Formula, Space group, System, Functional, Remark, Result
K4Sn5Si7P12, Pm, -, PBEsol, -, electron effective mass 0.44 m_e
PtCuAl3, P3m1, "Pt_i⁰, 30-atom cell, from the pure elements", PBE, -, formation energy -1.38 eV
(0 1 0) Zr2PtNi surface, Amm2, 6.7 Å film, PBEsol, -, calculated band gap 0.00 eV
ordered HfSe1.5S0.5, -, nanosheet, PBE, -, electron affinity 5.03 eV
ordered MoSe0.5S1.5, -, nanosheet, rSCAN, doubtful: it includes the strain energy of another functional's geometry, energy of mixing from MoS2 and MoSe2 as such sheets 2.119 meV/atom
ordered Ga0.5Al0.5As, P1, "S_As (site 4 of 4), 1 in 16", optB88-vdW, -, calculated widest gap near the Fermi level 0.982 eV; calculated gap between filled and empty levels 0.000 eV
3C-silicon carbide, F-43m, "As_C, 1 in 27", PET-OMat-S (machine-learned potential), -, substitution energy 2.94 eV
SiCO4, P2, "neutral O vacancy (site 3 of 6), 36-atom cell, from the pure elements", PBEsol, -, formation energy 4.96 eV
TiTaNbAl9, Fmm2, -, LDA, -, density of states within about 0.4 eV of the Fermi level 0.271 states/eV per atom
ordered In0.5Ga0.5N, I-42d, "Cd_Ga, 1 in 8", r²SCAN, -, lattice constant a 4.788 Å; lattice constant c 9.552 Å; mean distance from the doped site to its 4 nearest neighbours 2.206 Å; change in volume per atom 1.991 %
ordered Si0.5Ge2.5N4, Pm, "Vac_N⁰ (site 3 of 8), 28-atom cell", PBEsol, doubtful, calculated widest gap near the Fermi level 0.587 eV
Ba2ZnAsBi, Ima2, -, PBE+D3, doubtful: it includes the strain energy of another functional's geometry, formation energy -0.82 eV/atom